First-principles data

Formula, Functional, Remark, Gibbs adsorption energy within the harmonic approximation at 200 °C and 10 Pa [eV], Gibbs adsorption energy within the harmonic approximation at 300 °C and 10 Pa [eV], Gibbs adsorption energy within the harmonic approximation at 400 °C and 10 Pa [eV]
H2O adsorbed on Al/Cu-terminated η2-CuAl(001) (axes b < c < a), optB88-vdW//rev-vdW-DF2, the same calculation in rev-vdW-DF2 missed its lab check on binding energies, 0.36, 0.58, 0.80